HSE06 on r2SCAN geometries run on Ga₂O₃ (amorphous), Ga atom (neighbours O at 1.84, 1.85, 1.89 and 1.91 Å; nearest metal Ga at 3.01 Å; 4.41 Å from the defect) at an O vacancy holding one H (charge 0; as H on metal; the missing O was bonded to 3 Ga; nearest metals Ga at 1.8 Å, Ga at 1.8 Å, Ga at 2.5 Å, Ga at 3.1 Å and Ga at 3.4 Å) (remark: not checked against measurements; a learned potential made the glass; this method's Ga and In couplings were 30 to 70% too small in two measured radicals; the isotropic part lacks core polarization; this form is never the stable one in HSE06) finished: isotropic ⁶⁹Ga hyperfine interaction A_iso = 87.0 MHz, smallest-magnitude principal value of the ⁶⁹Ga hyperfine tensor = 83.0 MHz, gallium-69 principal hyperfine parameter A of intermediate magnitude = 84.0 MHz, principal ⁶⁹Ga hyperfine coupling constant of largest magnitude = 95.0 MHz
HSE06 on r2SCAN geometries run on InGaZnO₄ in a low-density amorphous state at 5.53 g/cm³, Ga atom (neighbours O at 1.82, 1.82 and 1.87 Å; nearest metal In at 2.97 Å; 1.96 Å from the defect) with the most spin in its sphere at an O vacancy (charge +1; the missing O was bonded to 2 In and 1 Ga; nearest metals In at 2.0 Å, Ga at 2.0 Å, In at 2.7 Å, Ga at 2.9 Å and Zn at 3.3 Å) (remark: not checked against measurements; a learned potential made the glass; this method's Ga and In couplings were 30 to 70% too small in two measured radicals; the isotropic part lacks core polarization; this form is never the stable one in HSE06) finished: isotropic ⁶⁹Ga hyperfine interaction A_iso = 883 MHz, smallest-magnitude principal value of the ⁶⁹Ga hyperfine tensor = 827 MHz, gallium-69 principal hyperfine parameter A of intermediate magnitude = 829 MHz, principal ⁶⁹Ga hyperfine coupling constant of largest magnitude = 995 MHz